amorphous In-Ga-Zn oxide (In:Ga:Zn = 4:2:3), Zn atom (bonded to 5 O at 2.02 to 2.20 Å), defect-free, quenched sample 1 by HSE06 on r²SCAN geometries (remark: such values missed their lab check; a learned potential made the glass) → ⁶⁷Zn quadrupole coupling constant (C_Q) 14.8 MHz
InGaZnO4 in a low-density amorphous state at 5.53 g/cm³, Zn atom (bonded to 3 O; 3.13 Å from the defect) at an O vacancy (charge +2; the missing O was bonded to 1 Ga and 3 Zn; nearest metals Ga at 2.3 Å, Zn at 2.6 Å, Zn at 3.1 Å, Zn at 3.5 Å and Ga at 3.6 Å) by r²SCAN (remark: such values missed their lab check; a learned potential made the glass) → ⁶⁷Zn quadrupole coupling constant (C_Q) 49.0 MHz, quadrupolar asymmetry parameter η_Q 0.86
amorphous 1:3:2 indium-gallium-zinc oxide, Zn atom (bonded to 4 O; to 3 O without the defect; 3.20 Å from the defect) at an O vacancy (charge +2; the missing O was bonded to 3 Ga; nearest metals Ga at 2.3 Å, Ga at 2.6 Å, Ga at 2.8 Å, Ga at 2.8 Å and Zn at 2.9 Å) by LAK on r²SCAN geometries (remark: such values missed their lab check; a learned potential made the glass) → ⁶⁷Zn quadrupole coupling constant (C_Q) 38.4 MHz
amorphous In-Zn mixed oxide with a molar In-to-Zn ratio of 1:5, Zn atom (bonded to 4 O; 2.87 Å from the defect) at interstitial H (charge +1; as a hydroxyl; nearest metals Zn at 2.3 Å, Zn at 2.4 Å, Zn at 2.4 Å, Zn at 2.5 Å and Zn at 2.9 Å) by r²SCAN (remark: such values missed their lab check; a learned potential made the glass; includes a lasting rearrangement of the glass) → ⁶⁷Zn quadrupole coupling constant (C_Q) 12.3 MHz, quadrupolar asymmetry parameter η_Q 0.85
amorphous Ga-Zn oxide (Ga:Zn = 2:1), Zn atom (bonded to 4 O; 3.93 Å from the defect) at an O vacancy holding one H (charge +1; as H on metal; the missing O was bonded to 3 Ga; nearest metals Ga at 1.8 Å, Ga at 2.0 Å, Ga at 2.3 Å, Zn at 3.2 Å and Ga at 3.3 Å) by r²SCAN (remark: such values missed their lab check; a learned potential made the glass) → ⁶⁷Zn quadrupole coupling constant (C_Q) 38.7 MHz, quadrupolar asymmetry parameter η_Q 0.30
amorphous Ga-Zn mixed oxide with a molar Ga-to-Zn ratio of 1:1, Zn atom (bonded to 5 O; 3.09 Å from the defect) at an O vacancy holding one H (charge +1; as H on metal; the missing O was bonded to 3 Ga; nearest metals Ga at 1.7 Å, Ga at 2.0 Å, Ga at 2.7 Å, Zn at 3.2 Å and Zn at 3.2 Å) by HSE06 on r²SCAN geometries (remark: such values missed their lab check; a learned potential made the glass) → ⁶⁷Zn quadrupole coupling constant (C_Q) 13.5 MHz
amorphous In-Ga-Zn oxide (In:Ga:Zn = 2:1:3), Zn atom (bonded to 4 O; 2.10 Å from the defect) at an O vacancy (charge +2; the missing O was bonded to 1 In, 1 Ga and 2 Zn; nearest metals Zn at 2.1 Å, Zn at 2.1 Å, In at 2.4 Å, Ga at 2.6 Å and In at 3.0 Å) by HSE06 on r²SCAN geometries (remark: such values missed their lab check; a learned potential made the glass) → ⁶⁷Zn quadrupole coupling constant (C_Q) 21.6 MHz
amorphous In-Ga-Zn oxide (In:Ga:Zn = 2:1:2), Zn atom (bonded to 5 O at 1.91 to 2.35 Å), defect-free, quenched sample 2 by HSE06 on r²SCAN geometries (remark: such values missed their lab check; a learned potential made the glass) → ⁶⁷Zn quadrupole coupling constant (C_Q) 16.9 MHz